First-principles data

[HSE06+D3] ZrMoWO₈ in P3m1: atomic volume = 16.7 Å^3/atom
[DFT (PBEsol)] FeCo₃Ga₄ in P4/mmm: atomic volume = 11.5 Å^3/atom
[PET-OMAD-S+D3(BJ) (machine-learned potential)] CsTlCu₂Cl₄ in I222 (remark: doubtful: it relaxed to a cell whose proportions differ from the given one's by over 8%): atomic volume = 26.6 Å^3/atom
[DFT (r2SCAN)] YHfPt₄Ga₂ in P6̄m2: atomic volume = 17.9 Å^3/atom